First-principles data

At the r²SCAN + SOC level, Cd4SeS3 [Pmn21] shows a r2SCAN+SOC band gap of 1.48 eV.
According to r²SCAN+rVV10, C20H14Br2 [P21/c] has a formation energy from the elements of 0.0 eV/atom.
At the r²SCAN level, Mn2Fe3Al3 [Immm] shows a bulk modulus K of 118 GPa.
According to r²SCAN+rVV10, Ag(NH3)2F·2NH3 [Pnna] has an electron effective mass of 0.71 m_e.
According to r²SCAN, Zn2Al5 [C2/c] has a V/N of 16 Å^3/atom.
At the r²SCAN level, Sc2MgSn3 [C2/c] shows an average imaginary part of the interband relative permittivity (800–2500 nm) of 42.
At the r²SCAN level, Ba2Pd2Pt [Immm] shows a shear modulus of 20.9 GPa, a Young's modulus of elasticity of 56.6 GPa, a negative ratio of transverse to axial strain of 0.35, a crystal density of 8.98 g/cm³, a hydrostatic bulk modulus of 63.3 GPa and a universal anisotropic index of 1.4.
At the r²SCAN level, Tb2Al3Si2 [C2/m] shows a shear modulus of 71.5 GPa, a Young's modulus of elasticity of 171 GPa, a negative ratio of transverse to axial strain of 0.19, a crystal density of 5.66 g/cm³, a hydrostatic bulk modulus of 92.5 GPa and a universal anisotropic index of 0.19.